Simulation summary

amorphous InGaZnO4 (cooled at 3 K/ps), O atom (bonded to 1 In, 1 Ga and 1 Zn; 2.60 Å from the defect) at an O vacancy holding one H (charge +1; as H on metal; the missing O was bonded to 1 In, 1 Ga and 1 Zn; nearest metals Zn at 1.8 Å, In at 2.0 Å, Ga at 2.5 Å, Ga at 3.3 Å and In at 3.7 Å) by LAK on r²SCAN geometries (remark: such values missed their lab check; a learned potential made the glass) -> ¹⁷O quadrupolar coupling constant C_Q 3.21 MHz
all-amorphous ZrO2-on-Al2O3 stack, O atom (bonded to 1 Al at 1.82 Å and 2 Zr at 2.09 to 2.11 Å; 2.4 Å from the defect's centre; at the interface) at an O vacancy (charge +1; spin moment 1 μB; 1.8 Å into the amorphous ZrO2 from the interface) in a stack by PBEsol ΔSCF on HSE06 geometries (remark: atoms' shifts narrowly missed their lab check; one small model of the interface) -> initial-state contribution to the O 1s core-level shift relative to the same atom without the defect 0.66 eV, final-state contribution to the O 1s core-level shift relative to the same atom without the defect -0.08 eV
boron nitride (F-43m, no. 216), recoil event initiated on the boron sublattice, bonded to 4 N, 184-atom cell at 0 K, kicked along [0.27 -0.77 1], 48° from pointing at a bonded neighbour, on a line that passes 0.6 Å from the B atom 2.5 Å ahead, one trajectory after a recoil of 117 eV by r²SCAN molecular dynamics -> recoil atom kinetic energy after 23.05 fs 11.79 eV, recoil atom kinetic energy after 34.4 fs 3.19 eV, recoil atom kinetic energy after 51.1 fs 0.33 eV, recoil atom kinetic energy after 76.34 fs 1.25 eV, recoil atom kinetic energy after 114.18 fs 0.51 eV, recoil atom kinetic energy after 172.81 fs 0.43 eV
one O atom on free-standing graphene with a divacancy whose 4 rim atoms each carry one H by rev-vdW-DF2 on r²SCAN+rVV10 geometries (remark: barely checked against measurements; a lower state that displaces an atom of the sheet isn't counted) -> energy released on binding the free atom at its most stable site 2.95 eV, energy relative to ½ O2, at its deepest site 0.11 eV, energy relative to an adatom on the pristine sheet, at its deepest site -0.77 eV
amorphous Ga-Zn oxide (Ga:Zn = 1:2), Zn atom (bonded to 4 O; 2.72 Å from the defect) at interstitial H (charge -1; as a hydroxyl; nearest metals Zn at 2.5 Å, Ga at 2.5 Å, Zn at 2.6 Å, Zn at 2.7 Å and Zn at 3.0 Å) by r2SCAN meta-GGA (remark: not checked against measurements; a learned potential made the glass; metals trap two of the electrons, and in HSE06 such forms are almost never as stable as charge +1; includes a lasting rearrangement of the glass; without the cell's charged background, about 0.2 eV higher per unit of positive charge; with the core hole its sign may differ) -> Zn 1s BE shift (initial state only) vs. mean Zn BE of the defect-free film -0.13 eV, initial-state ΔBE(Zn 1s) vs. the same atom without the defect 0.38 eV
reaction chd* → cyclo[CH2CHCHCHCHCH]* + H* on Ru(0001) precovered with 1.9 (MeCp) per nm², 1.59 nm² cell, chd: 1,3-cyclohexadiene by rev-vdW-DF2 -> C-H bond length in the transition state (breaking bond) 1.37 Å, magnitude of the TS imaginary frequency with the slab atoms held fixed 491 cm⁻¹, transition-state net Bader charge of the adsorbate -0.49 e, zero-point energy contribution to the forward activation barrier -0.12 eV
sphalerite-type ZnS(110) with one H2S per topmost Zn, of which one third are split into SH and H, etch step *Zn + *SH + HF(g) + HF(g) → *Zn-F + HF(g) + H2S(g) (HF turning SH into H2S, with a second HF as the proton's relay), 1.22 nm² cell by r²SCAN+rVV10 (remark: the reference surface relaxed to a lower form; the saddle covers only part of the step) -> ΔE_ZPE for the barrier measured from the adsorbed state -0.08 eV, zero-point contribution to the energy of the transition state above the separated reactants 0.05 eV
zincblende gallium phosphide (F-43m, no. 216), N_P-Mg_Ga complex, in its lowest form at each charge by HSE06 hybrid DFT (remark: not checked against measurements) -> hydrostatic strain-induced shift in formation energy for charge state q = -1 at ΔV/V = -1.5%, with E_F at the valence band maximum -140 meV, hydrostatic strain-induced shift in formation energy for charge state q = -1 at ΔV/V = +1.5%, with E_F at the valence band maximum 132 meV, formation energy relative to the unstrained crystal at -2% biaxial strain in the (001) plane, most stable orientation, defect charge -1, Fermi energy at the valence band edge -310 meV, formation energy relative to the unstrained crystal at +2% biaxial strain in the (001) plane, most stable orientation, defect charge -1, Fermi energy at the valence band edge 50 meV, strain-induced shift in formation energy for the lowest-energy defect orientation, uniaxial stress along [110], -1% strain, q = -1, E_F = E_VBM -123 meV, strain-induced shift in formation energy for the lowest-energy defect orientation, uniaxial stress along [110], +1% strain, q = -1, E_F = E_VBM 5 meV
layered hexagonal ZnO alloyed with Cd (8.33% of the cation sublattice), flat layers imposed, clamped to the wurtzite phase's (0001) plane at -1% biaxial strain, one quasi-random Zn44Cd4O48 cell by HSE06 on r²SCAN+rVV10 geometries (remark: this method missed its lab check) -> theoretical VBM–CBM gap (counting any defect levels) 2.71 eV
alpha-quartz SiO2 (P3221), C on O's site next to interstitial Na, in its lowest form at each charge by HSE06 hybrid DFT (remark: the supercell may bias an open shell's anisotropy; not checked against measurements) -> algebraically smallest eigenvalue of P_ij, the elastic dipole tensor, in the 0 charge state (positive if the crystal expands) 0.4 eV, P_2 (q = 0), elastic dipole tensor eigenvalue with P_1 ≤ P_2 ≤ P_3 (positive for expansion) 5.5 eV, highest principal component of the elastic dipole tensor, P_max (charge state 0, positive for expansion of the host) 8.2 eV
a single Si adatom on Au(111) by transition-state theory on PBEsol with r²SCAN+rVV10's prefactor (remark: the same calculation in r2SCAN+rVV10 missed its lab check on barriers; the prefactor is assumed, and may be tenfold off) -> atomic exchange rate per path, adatom with surface atom, at 25 °C 900000 s⁻¹, atomic exchange rate per path, adatom with surface atom, at 100 °C 2.1e+07 s⁻¹, atomic exchange rate per path, adatom with surface atom, at 250 °C 7.3e+08 s⁻¹, atomic exchange rate per path, adatom with surface atom, at 400 °C 5.3e+09 s⁻¹
a single Zr adatom at a B step (with a triangular microfacet) of Pt(111) by r²SCAN+rVV10 (remark: this method missed its lab check on metal adatoms; the adatom is metastable, as it's lower once it enters or rearranges the surface; the slab's magnetism may be an artefact) -> E_ad at the lower side of the step edge (isolated-atom reference, negative = stable) -9.096 eV
SiCl(OH)3 + H2O → Si(OH)4 + HCl (gas-phase protonolysis) by transition-state theory with Eckart tunneling on r²SCAN-D4//ωB97X-D3(BJ) (remark: the same calculation in ωB97M-V missed its lab check on rates; part of the path wasn't followed, so the barrier may be higher) -> log₁₀ of the second-order rate constant (cm³ molecule⁻¹ s⁻¹) in the infinite-pressure limit at 100 °C -21.1, log₁₀ of the second-order rate constant (cm³ molecule⁻¹ s⁻¹) in the infinite-pressure limit at 200 °C -19.6, log₁₀ of the second-order rate constant (cm³ molecule⁻¹ s⁻¹) in the infinite-pressure limit at 300 °C -18.7, log₁₀ of the second-order rate constant (cm³ molecule⁻¹ s⁻¹) in the infinite-pressure limit at 400 °C -18.0
clean Ir(111), I atom (bonded to Ti, and to 2 Ir of the surface; one of 2 alike) of intact adsorbed TiI4, coverage 0.98 per nm² by r²SCAN ΔSCF on r²SCAN+rVV10 geometries (remark: its lab check passed, but had no case like this; partly dissociated, with a bond stretched by over 18%; at best metastable, as a reacted form is lower) -> binding energy of the I 3d5/2 photoemission line (zero at the Fermi level, calibrated using one measured line) 619.66 eV
Ge(110), with one H on each top Ge atom, etch step (*Ge)(*GeH)2GeBr + HBr(g) → (*Ge)(*GeH)GeBr2 + *GeH2 (HBr breaking the Ge-Ge chain bond), 1.36 nm² cell by r²SCAN+rVV10 -> bond length d_Ge–Br in the product for the bond formed in the reaction 2.38 Å, bond length d_Ge–H in the product for the bond formed in the reaction 1.55 Å
vapor-phase conversion of VCl4 and Al(CH3)3 into V(CH3)Cl3 and Al(CH3)2Cl by exchange of ligands by transition-state theory with Eckart tunneling on ωB97M-V//ωB97X-D3(BJ) (remark: not checked against measurements; part of the path wasn't followed, so the barrier may be higher; overstated, as the saddle lies below the reactants) -> log₁₀ of the second-order rate constant (cm³ molecule⁻¹ s⁻¹) in the infinite-pressure limit at 100 °C -12.8, log₁₀ of the second-order rate constant (cm³ molecule⁻¹ s⁻¹) in the infinite-pressure limit at 200 °C -13.2, log₁₀ of the second-order rate constant (cm³ molecule⁻¹ s⁻¹) in the infinite-pressure limit at 300 °C -13.3, log₁₀ of the second-order rate constant (cm³ molecule⁻¹ s⁻¹) in the infinite-pressure limit at 400 °C -13.4
zinc blende GaN with Be on 4.17% of the cation sites and Sn on 4.17% of the cation sites, stress-free, one quasi-random Ga44Be2Sn2N48 cell by r²SCAN+rVV10 (remark: not checked against measurements) -> a-axis lattice constant 4.489 Å
monoclinic zirconium dioxide (P2_1/c, no. 14), N_O-C_O complex, charge 0, spin 1/2, on the O site with 4 Zr at a mean 2.21 Å and the O site with 3 Zr at a mean 2.09 Å, about C1 symmetry, nucleus: C with 1 N at 1.41 Å and 4 Zr at 2.13 to 2.46 Å, part of the defect, 1.41 Å from the atom with the most spin by r²SCAN on HSE06 geometries (remark: this charge is never the stable one; in a test radical the isotropic part was over 25% off the all-electron value) -> isotropic ¹³C hyperfine coupling constant 27.0 MHz, dipolar part of the ¹³C hyperfine interaction, (A∥ − A_iso)/2 31.4 MHz
amorphous mixed oxide of indium, gallium and zinc in the atomic proportions 3:2:1, O atom (bonded to 1 In, 2 Ga and 1 Zn; 3.32 Å from the defect) at an O vacancy (charge +2; the missing O was bonded to 2 In, 1 Ga and 1 Zn; nearest metals In at 2.5 Å, Zn at 2.5 Å, In at 2.6 Å, Ga at 3.1 Å and Ga at 3.1 Å) by HSE06 on r²SCAN geometries (remark: such values missed their lab check; a learned potential made the glass; the sign means little, as η is near 1) -> ¹⁷O quadrupolar coupling constant C_Q -2.67 MHz
gaseous Mg(OH)(dmap)⁻, doublet, anion of: (1-dimethylamino-2-propoxo)(hydroxo)magnesium by ωB97X-D3(BJ) (remark: the ion is at best metastable) -> q_Hirshfeld(Mg) 0.00 e, Hirshfeld charge of the hydroxo ligand -0.46 e, Hirshfeld charge on the 1-dimethylamino-2-propoxo ligand -0.54 e, Hirshfeld spin on Mg 0.80, Hirshfeld spin population on the hydroxo ligand 0.06, Hirshfeld spin population on the 1-dimethylamino-2-propoxo ligand 0.14
wurtzite aluminum nitride, V_N-Zr_Al complex, charge +1, spin 1/2, about Cs symmetry, nucleus: N with 4 Al at 1.90 to 1.96 Å and 1 Zr at 2.79 Å, 2.79 Å from the atom with the most spin by HSE06 hybrid DFT -> l = 1 component of the spin population in the atom's PAW sphere 0.026 electrons
wurtzite GaN (P63mc), P on N's site next to a vacancy of Ga, charge -3, Cs symmetry by RPBE at r²SCAN's lattice -> mean separation of the defect's phosphorus atom from 3 neighbouring gallium atoms 2.253 Å
amorphous In-Ga oxide (In:Ga = 1:1), O atom (neighbours Ga at 1.84 Å (which has 4 O), Ga at 1.87 Å (5 O), Ga at 2.01 Å (5 O)), defect-free, quenched sample 5, 1 eV broadening, energy scale calibrated to ZnO's measured peak by r²SCAN with half a core hole (remark: such values missed their lab check; a learned potential made the glass) -> E_onset (O K-edge, σ = 0.25 Mb) 532.95 eV, O K-edge XAS centroid (528–548 eV) 539.41 eV, O K-edge XAS peak position (1st of 3 peaks) 534.9 eV, O K-edge absorption peak energy (2nd of 3 peaks) 538.3 eV, E_peak (O K-edge absorption, peak 3 of 3) 541.6 eV
beta-silicon carbide, Cu_Si defect, net spin 2 μB at charge +1 and 3 μB at charge 0 by DD-r²SCAN (remark: the spin is unsure) -> total mass-weighted distortion ΔQ (+1/0) 0.57 amu^½ Å, maximum atomic displacement between charge states +1 and 0 0.03 Å
a-InGaO (In:Ga = 1:2), O atom (neighbours Ga at 1.85 Å (which has 4 O), In at 2.09 Å (6 O), In at 2.14 Å (5 O)), defect-free, quenched sample 1, 1 eV broadening, energy scale calibrated to ZnO's measured peak by LAK with a full core hole on r²SCAN geometries (remark: such values missed their lab check; a learned potential made the glass) -> E_onset (O K-edge, σ = 0.25 Mb) 532.12 eV, O K-edge XAS centroid (528–548 eV) 538.41 eV, O K-edge XAS peak position (1st of 2 peaks) 533.6 eV, O K-edge absorption peak energy (2nd of 2 peaks) 536.9 eV
the aqueous cleavage of the Si-O bond of Si(OH)3-OH by HF, 4 further explicit waters, etchant at 1 mol/L, associative path by ωB97M-V/SMD//B3LYP-D4 (remark: this method missed its lab check) -> E_el(reactant complex) − E_el(separated reactants) -44.6 kJ mol⁻¹, TS1 electronic energy relative to the free reactants (Si-F bond forms) -12.2 kJ mol⁻¹, electronic energy of the first intermediate (adduct) relative to the separated reactants -39.2 kJ mol⁻¹, electronic energy of TS2 (H transfer) relative to the separated reactants -40.0 kJ mol⁻¹, ΔE_elec of INT2 (adduct) vs. separated reactants -57.0 kJ mol⁻¹, ΔE_el of the Si–O bond-breaking transition state TS3 vs. separated reactants -41.0 kJ mol⁻¹
reaction Al(hfac)Cl* → AlCl* + hfac* on Al/Cu-terminated θ-CuAl2(101), hfac: hexafluoroacetylacetonate by optB88-vdW//rev-vdW-DF2 (remark: the same calculation in rev-vdW-DF2 missed its lab check; the saddle has no imaginary mode on a rigid slab) -> activation energy (E_a) relative to the adsorbed reactant state 1.51 eV
precursor complex in the gas-phase ligand metathesis of GaH2(C2H5) with AlH3 giving GaH3 and AlH2(C2H5), singlet by PW6B95-D3(BJ)//ωB97X-D3(BJ) (remark: not checked against measurements) -> H(298 K) − ΣH(free reactants, 298 K) -132.5 kJ mol⁻¹
MgO(111) with a bridging OH density of 13.1 nm⁻², band of the antisymmetric N-C stretch of CH3 bonded to N (3 modes per cell) at the reacting site after the step O-H* + Hf(NMe2)4 → O-Hf(NMe2)3* + HNMe2, 0.9 nm² cell by DFT (PBEsol) (remark: not checked against measurements; the product may have lower forms) -> surface-normal component of the infrared intensity per cell 10 km/mol
amorphous mixed oxide of indium, gallium and zinc in the atomic proportions 1:3:2, Ga atom (bonded to 4 O at 1.82 to 1.90 Å), defect-free, quenched sample 8 by LAK on r²SCAN geometries (remark: such values missed their lab check; a learned potential made the glass) -> ⁷¹Ga quadrupolar coupling constant C_Q -17.6 MHz
Ru_Si at the Σ11 (113)[1-10] symmetric tilt grain boundary in CaF2-type NiSi2, one solute atom per 0.72 nm² by r2SCAN meta-GGA (remark: not checked against measurements; the cut leaves faces that lie above the crystal's plain ones) -> change in ideal work of separation per segregant atom, Rice-Wang thermodynamic model, segregant remaining at its as-fractured site (negative if embrittling) 2.08 eV, ΔW_sep (solute at its as-cleaved surface site) 0.46 J/m^2, surface segregation energy from a substitutional site in bulk NiSi2, solute left at its as-cleaved site (negative if bound) 1.27 eV
a free-standing (-111) film of 6 cation layers cut from monoclinic (P21/c) Hf0.5Zr0.5O2, Hf and Zr in alternate planes, bare, doped with 1 Zn for Hf and 1 O vacancy per 44 Å² cell, dopants in the outermost cation layer by r²SCAN+rVV10 (remark: not checked against measurements; the k-mesh can miss a band edge) -> ionisation potential of the dopant-side surface 6.92 eV, ionization potential on the side away from the dopants 6.83 eV, electron affinity of the surface near the dopants 2.97 eV, electron affinity of the far surface 2.88 eV, theoretical VBM–CBM gap (counting any surface states) 3.95 eV